DFT results

compound & symmetry & case & functional & remark & conduction-band effective mass [m₀] \\
\hline
Al4 C2 S1 Se1 & I-4 & - & r2SCAN+rVV10 & - & 0.31 \\
Ba3Y4O9 & R-3 & - & r2SCAN & - & 0.50 \\
Cl4 Cu2 Zn1 & P-42m & - & GFN1-xTB (tight binding) & - & 0.63 \\
Se8 Si2 Ta1 Y1 & I-4m2 & - & HSE06 & - & 0.22 \\
Al1 Cs1 S1 Se1 & Ama2 & - & vdW-DF-cx & - & 0.35 \\
Ba1 Ra1 Se2 & P4/mmm & 1/1 superlattice & PBEsol & doubtful & 0.41 \\
NaCdI3 & C2/m & - & r2SCAN+D3(BJ) & - & 0.37 \\
Cl6 Cs1 Pb2 Tl1 & R3 & - & PBEsol & - & 0.79 \\
Al1 B1 In1 P3 & Cm & - & PBEsol+D3 & - & 0.33 \\
Ge3 O8 Pb1 & P2/m & - & r2SCAN+rVV10 & - & 0.21 \\
Cl1 K2 O6 Sc1 & Fm-3m & - & r2SCAN & - & 0.68 \\
I1 Na1 O6 Sr2 & R-3 & - & r2SCAN & - & 0.60 \\